## β-indium monoselenide
the study of doping limits (r2SCAN+rVV10, against HSE06's band edges) results
p-type doping limit above the valence-band top: -0.47 eV
n-type doping limit below the conduction-band bottom: -0.83 eV

## zinc tin phosphide (space group Cm)
r2SCAN meta-GGA results
bulk modulus: 74 GPa
experiment: ZnSnP2 (chalcopyrite, I-42d): bulk modulus 69.4 GPa (298 K)

## Ga2V4O9 (space group P-3c1), (01-12) surface
r2SCAN meta-GGA results
surface energy: 1.4 J/m²

## CuNi$_{3}$As$_{8}$O$_{16}$ (space group C222)
r2SCAN meta-GGA results
formation energy: -1.2 eV per atom